Simulation summary

Calculations on an F atom (bonded to Si of the surface) of reacted hexafluorobutadiene (split into C4F5 (on Si) and F (on Si)) on (2×1)-reconstructed Si(100) surface with one Si–OH and one Si–H per dimer, all Si–OH on the same side of the row (coverage 0.85 × 10¹⁴ cm⁻²) with HSE06 ΔSCF on r²SCAN+rVV10 geometries (remark: not checked against measurements; the surface is metastable, as it has a lower form; other products may be lower) yield a F 1s CLS relative to the F atom bonded to C in gas-phase C4F6, d(F–C) 1.35 Å of -3.66 eV. Calculations on substitutional Au on the Ni site (Au_Ni) in cubic nickel disilicide (NiSi2) (Fm-3m, cubic) with optB86b-vdW on r²SCAN geometries (remark: not checked against measurements) yield a solution energy of Au relative to bulk Au and bulk Ni of 2.49 eV. With optB88-vdW//rev-vdW-DF2, we obtain for Al(CH3)/Ir(100) (surface cell area 1.19 nm²) (remark: not checked against measurements) a mean reaction energy per adsorbate for forming the adlayer from Al(s), CH4(g) and H2(g), at 0.8 nm⁻² of -2.32 eV, a mean reaction energy per adsorbate for forming the adlayer from Al(s), CH4(g) and H2(g), at 6.7 nm⁻² of -2.49 eV, a mean reaction energy per adsorbate for forming the adlayer from Al(s), CH4(g) and H2(g), at 8.4 nm⁻² of -2.22 eV, a mean reaction energy per adsorbate for forming the adlayer from Al(s), CH4(g) and H2(g), at 9.2 nm⁻² of -2.04 eV and a mean reaction energy per adsorbate for forming the adlayer from Al(s), CH4(g) and H2(g), at 10.1 nm⁻² of -1.90 eV. Calculations on a pair made of substitutional Hf on the Si site and substitutional Mg on the Si site (Hf_Si–Mg_Si) in α-quartz silica (P3221, trigonal) (charge -1, spin 1/2, about C1 symmetry, nucleus: Hf with 5 O at 1.92 to 2.39 Å, part of the defect, 2.01 Å from the atom with the most spin) with r²SCAN on HSE06 geometries (remark: HSE06, which gave the structure, may spread the hole too far) yield a site spin magnetisation (Voronoi-cell integration) of -0.004 electrons. With TASK, we obtain for H_i near the a-Al2O3/a-SiO2 interface (site in a-SiO2 at 3.6 Å from interface no. 1, bound to 1 O in the +1 state and to 1 Si in the -1 state) (remark: one site in one model; its depth differs with its charge; the same calculation in HSE06 missed its lab check) a (+1/-1) charge transition level above the VBM of amorphous Al2O3 of 3.28 eV. With r²SCAN-D4//ωB97X-D3(BJ), we obtain for the gas-phase dissociative ionization e⁻ + Fe(CO)4(PMe3) → Fe(CO)4⁺ + PMe3 + 2 e⁻ (remark: not checked against measurements; the double hybrid and the other functionals disagree; a ground state's spin is unsure) a thermodynamic energy threshold E_thr at 0 K of 10.10 eV. Calculations on a Si atom (bonded to 3 N at 1.74 to 1.77 Å and 1 Se at 2.19 Å; bonded to the added Se; 6.0 Å into the amorphous Si3N4 from the other interface) at an N dangling bond (backed by two Si) with Se in place of the N (charge 0; 5.6 Å into the amorphous Si3N4 from the interface) in a stack of SiO2 on Si3N4 with PBEsol ΔSCF on HSE06 geometries (remark: atoms' shifts narrowly missed their lab check; one small model of the interface; the frozen core made Si's shifts 12% too large in test molecules) yield a Si 2p core-level shift relative to the same atom in the defect-free structure of -0.32 eV, an initial-state part of the defect-induced Si 2p BE shift (same atom, with vs. without the defect) of -0.01 eV and a Si 2p ΔBE, final-state part (with defect minus without, same atom) of -0.31 eV. Calculations on the oxidative attack of H2O2 on the Ga–P bond of the Ga(OH)2(H2O)–PH2 cluster model of GaP in water (stepwise oxidation mechanism, 4 additional explicit waters, etchant concentration 1 mol/L) with ωB97M-V/C-PCM//B3LYP-D4 (remark: this method missed its lab check; includes the metal's uptake of water; the metal may hold too few waters) yield a reactant-complex free energy at 25 °C, referenced to the free reactants of -16.8 kJ/mol, a G(TS1) − ΣG(isolated reactants) at 25 °C (Ga–O bond formation and 2 H transfers) of 23.6 kJ/mol, a ΔG(INT1) at 25 °C relative to separated reactants (scissile bond intact, incoming non-water ligand coordinated to the metal) of -9.3 kJ/mol, a ΔG(TS2, 2 H transfers) vs. separated reactants at 25 °C of 60.2 kJ/mol, a Gibbs free energy of the second intermediate (bond intact, new non-water ligand on the metal) relative to the separated reactants at 25 °C of -0.3 kJ/mol and a relative free energy of the product complex (PC) at 25 °C, with the sum of the isolated reactants set to zero of -358.5 kJ/mol. With LAK on r²SCAN geometries, we obtain for a Zn atom (bonded to 4 O; 3.11 Å from the defect) at an O vacancy (charge +2; the missing O was bonded to 2 In and 2 Zn; nearest metals In at 2.0 Å, In at 2.2 Å, Zn at 2.6 Å, Zn at 2.9 Å and Zn at 3.1 Å) in amorphous 3:1:1 indium-gallium-zinc oxide (remark: such values missed their lab check; a learned potential made the glass; includes a lasting rearrangement of the glass) a C_Q(⁶⁷Zn) of -10.4 MHz. With DD-r²SCAN, we obtain for substitutional Os on the Mg site (Os_Mg) in magnesium oxide (MgO) (M_tot = 0 μ_B at q = 0, M_tot = 1 μ_B at q = -1) (remark: from an extrapolated curve; such values missed their lab check) an E_rel (q = -1, from the q = 0 geometry) of 1.97 eV and a Huang–Rhys factor for lattice relaxation after the charge-state change 0 → -1, evaluated in charge state -1 of 33. With r2SCAN, we obtain for substitutional Mo on the Ti site (Mo_Ti) in antiferrodistortive strontium titanate (M_tot = 0 μ_B at q = +2, M_tot = 1 μ_B at q = +1) (remark: depends on the cell's size; may include a distortion of the host itself; from an extrapolated curve; such values missed their lab check) an E_rel (q = +1, from the q = +2 geometry) of 0.63 eV and a Huang–Rhys factor for lattice relaxation after the charge-state change +2 → +1, evaluated in charge state +1 of 11. With ωB97M-V/C-PCM//B3LYP-D4, we obtain for the attack of HF2⁻ on SiF3-OAl(OH)2(H2O) (a cluster representing aluminum silicate) that breaks the Si–O bond in water (3 added explicit waters, c(etchant) = 1 mol/L, along the associative path) (remark: this method missed its lab check; includes the metal's uptake of water; the metal may hold too few waters; forms with a further bridge, which can be much lower, were left out) a Gibbs free energy of the fourth transition state (Si-O bond cleavage) relative to the separated reactants at 25 °C of -15.1 kJ/mol and a relative free energy of the product complex (PC) at 25 °C, with the sum of the isolated reactants set to zero of -27.0 kJ/mol. With r²SCAN+rVV10, we obtain for the band of the antisymmetric C-H stretch of CH2 bonded to two C (one mode per cell) at the reacting site after the step Ru(chd)(CO)3 → Ru(chd)(CO)2* + CO (chd = 1,3-cyclohexadiene) on β-Si3N4(0001) functionalized with NH2 at 6.0/nm² and NH at 6.0/nm² (cell area 1.5 nm²) (remark: not checked against measurements; the product may have lower forms) an IR intensity per cell with the field normal to the surface of 13 km/mol. Calculations on an O vacancy in amorphous In-Ga-Zn oxide (In:Ga:Zn = 1:3:6) (mean over sites) with DD-PBE0 (remark: a learned potential made the glass; not checked against measurements; some of its traps are shallow in r2SCAN, and may ionise in a larger cell) yield an E_CBM - E(2+/0) of 0.49 eV. Calculations on a surface Zr atom (bonded to 6 O, and to N of the adsorbate; 1.3 Å below the adsorbate-free surface's top heavy atom) beside intact adsorbed BuNH2 on hydroxylated m-ZrO2(-111) at a bridging OH coverage of 4.5 nm⁻² (coverage 0.75 × 10¹⁴ cm⁻²) with r²SCAN ΔSCF on r²SCAN+rVV10 geometries (remark: its lab check passed, but had no case like this; its calibration, in a metal, may not carry over; a bond of the surface opens; less sure for a transition metal in a compound) yield a Zr 3d5/2 core-level binding energy (CLBE, from the surface's pre-adsorption vacuum level, aligned to one measured peak) of 186.30 eV. Calculations on gaseous Y(OH)2 (name: dihydroxoyttrium) with binary-encounter-Bethe (BEB) theory on G0W0 levels//ωB97X-D3(BJ) (remark: not checked against measurements) yield a Maxwellian EII rate coefficient at kT_e = 2 eV of 2.2e-15 m³/s, a Maxwellian EII rate coefficient at kT_e = 3 eV of 8.1e-15 m³/s, a Maxwellian EII rate coefficient at kT_e = 5 eV of 2.8e-14 m³/s and a Maxwellian EII rate coefficient at kT_e = 10 eV of 9.4e-14 m³/s. Calculations on the reaction In* + 3 F* + CH3SH(g) → In vacancy + InF2(SCH3)(g) + HF(g) at a top In atom (originally bonded to 6 F) on (01-12) surface of InF3 (1.17 nm² surface cell) with ωB97M-V//r²SCAN+rVV10 (remark: r2SCAN+rVV10 missed its lab check on which materials etch) yield a ΔE_overall per atom removed of 4.39 eV. Calculations on an F atom (bonded to Si, and to Hf of the surface; one of 2 alike) of intact adsorbed SiF4 on monoclinic HfO2 with a fluorinated (001) face carrying bridging fluorine at an areal density of 7.6 nm⁻² (coverage 0.95 × 10¹⁴ cm⁻²) with HSE06 ΔSCF on r²SCAN+rVV10 geometries (remark: its lab check passed, but had no case like this; one of several forms of this termination; the surface is metastable, as it has a lower form; at best metastable, as a reacted form is lower) yield a F 1s core-level binding energy (CLBE, from the surface's pre-adsorption vacuum level, aligned to one measured peak) of 691.44 eV. Calculations on the surface reaction BF3_ads → BF2_ads + F_ads on single-crystal Pt(111) with r²SCAN+rVV10//rev-vdW-DF2 (remark: not checked against measurements) yield a ΔE of reaction with adsorbates at infinite separation of 1.15 eV. Calculations on Cl-doped amorphous In-Zn-O (one Cl_O, In:Zn = 1:5) (O site originally coordinated by four Zn atoms at 1.94, 1.94, 2.03 and 2.14 Å) with HSE06 (relaxed in HSE06) (remark: a learned potential made the glass; not checked against measurements; one site in one model; includes a lasting rearrangement of the glass) yield a V_O filling energy per ½Cl2 (charge 0 vacant, +1 occupied, εF at the CBM, negative if energy is released) of -2.60 eV and a V_O filling energy per ½Cl2 (charge +2 vacant, +1 occupied, εF at the CBM, negative if energy is released) of -1.92 eV. Calculations on gaseous PMe2(OSiMe3) (name: dimethyl(trimethylsiloxy)phosphine) with binary-encounter-Bethe (BEB) theory on G0W0 levels//ωB97X-D3(BJ) (remark: not checked against measurements) yield a Maxwellian EII rate coefficient at kT_e = 2 eV of 6.6e-16 m³/s, a Maxwellian EII rate coefficient at kT_e = 3 eV of 5.1e-15 m³/s, a Maxwellian EII rate coefficient at kT_e = 5 eV of 3.3e-14 m³/s and a Maxwellian EII rate coefficient at kT_e = 10 eV of 1.7e-13 m³/s. Calculations on anatase TiO2 (I41/amd) containing 9.1×10²⁰ cm⁻³ substitutional Sb on Ti sites (3.12% site fraction) (periodically repeated neutral dopants, lattice constants fixed at the undoped r2SCAN values, no SOC) with r2SCAN (remark: the same calculation in HSE06 missed its lab check) yield a Fermi level position with respect to the valence band edge (EF − Ev) of 2.966 eV, an optical (conductivity) effective mass of electrons of 0.913 m_0 and an intraband plasma frequency of 1.17 eV. Calculations on *TiCl2 → *TiCl + *Cl on the Si/Ti-terminated Ti5Si3(0001) facet with r²SCAN+rVV10//rev-vdW-DF2 (remark: this method puts whole depositions too far uphill; run without spin, with rev-vdW-DF2's change with spin added; the program warned about an electronic state) yield a ΔE of reaction with adsorbates at infinite separation of -0.51 eV. With optB88-vdW//rev-vdW-DF2, we obtain for cleavage of hydrogen from surface-bound CH3NH2, with CH2NH2 and H both staying adsorbed, on Mo5Si3(110) terminated by silicon (remark: the same calculation in rev-vdW-DF2 missed its lab check) an Ea from the adsorbed reactant of 1.00 eV and an apparent activation energy relative to the gas-phase reactant of -0.11 eV. With RPBE on r²SCAN geometries, we obtain for substitutional Co on the Al site (Co_Al) in trigonal Ni2Al3 (P-3m1, trigonal) (lowest-energy inequivalent site) (remark: not checked against measurements) a solution energy of Co relative to bulk Co and bulk Al of 1.90 eV. With HSE06-D3(BJ)//r²SCAN+rVV10, we obtain for the etch step (*C)2SiF2 + HF(g) + H2O(g) → (*C)SiF3 + *CH + H2O(g) (HF breaking the Si-C back bond, with H2O as the proton's relay; once the site has reacted with 1 HF) on 4H-SiC(0001), with one H on each top Si atom (0.98 nm² cell) (remark: on the hexagonally stacked one of this polytype's two terraces; other bonds change too) a calculated Eg (thin slab with surface states, after the step, any gaseous product desorbed) of 3.43 eV, a slab HOMO energy vs. vacuum after reaction, with any gas-phase product removed of -6.86 eV and a bottom of the slab's unoccupied states relative to vacuum at the end of the step, with any evolved gas removed of -3.43 eV. With DD-RSH-CAM, we obtain for substitutional Re on the Zn site (Re_Zn) in cubic ordered Mg0.25Zn0.75Se (P-43m, cubic) (chemically ordered alloy) a lower limit of the stable charge states of 0.00 e. With optB88-vdW//rev-vdW-DF2, we obtain for the reaction Al(N(CH3)2)(C2H5)2* → Al(N(CH3)2)(C2H5)* + C2H5* on Al-terminated D023-ZrAl3(110) (remark: this method puts whole depositions too far uphill) a ΔE of reaction with adsorbates at infinite separation of -0.20 eV. With r²SCAN+rVV10 with HSE06 band edges + a polaron self-interaction correction, we obtain for substitutional Sc on the Zn site (Sc_Zn) in zinc telluride (ZnTe) (under the most favourable growth conditions for the dopant, Δμ_Sc = -2.03 eV and Δμ_Zn = -0.01 eV relative to the elemental phases) (remark: not checked against measurements) a formation energy at the VBM for charge state 0 of 1.79 eV. With rev-vdW-DF2, we obtain for H transfer from adsorbed (CH3)2NNH2 to the surface, leaving adsorbed CH3N(CH2)NH2, on Rh(111) already bearing 1.9 MeCp ligands per square nanometer (surface cell area 1.57 nm²) (remark: this method missed its lab check on clean surfaces' barriers) an Ea from the adsorbed reactant of 0.69 eV. With RPBE, we obtain for C on Ge's site next to interstitial H in diamond-cubic Ge (Fd-3m) (at the measured lattice, charge 0, C3v symmetry, local vibrational mode: the 2nd highest of 4, a bend or wag of H across its bond to C, 2-fold degenerate) a harmonic frequency calculated in the 64-atom host supercell with one k-point of 897 cm^-1. With LAK with a full core hole on r²SCAN geometries, we obtain for an O atom (neighbours Ga at 1.84 Å (which has 4 O), Ga at 1.90 Å (5 O), In at 2.11 Å (5 O); 2.9 Å from the defect) at an O vacancy (charge +2; the missing O was bonded to 2 Ga and 1 Zn; nearest metals Ga at 1.9 Å, Zn at 2.6 Å, Ga at 2.6 Å, Ga at 3.3 Å and Zn at 3.4 Å) in amorphous 1:3:2 indium-gallium-zinc oxide (broadened by 1 eV, energy scale aligned to the experimental peak of ZnO) (remark: such values missed their lab check; a learned potential made the glass) a photon energy at which the O K-edge absorption cross section first reaches 0.25 Mb of 532.13 eV, an E_centroid (O K-edge XAS, 528–548 eV) of 538.60 eV, an energy position of peak 1 of 5 in the O K-edge X-ray absorption near-edge structure of 534.0 eV, an O K-edge XAS peak position (peak 2 of 5) of 536.5 eV, a position of the 3rd of 5 oxygen K-edge X-ray absorption peaks of 539.8 eV and a position of the 4th of 5 absorption peaks at the O K edge of 542.4 eV.